Computed values

We ran r2SCAN on Al3YB2N6 (P3m1) (external pressure of 10 GPa) and found that its computed bandgap energy is 1.95 eV.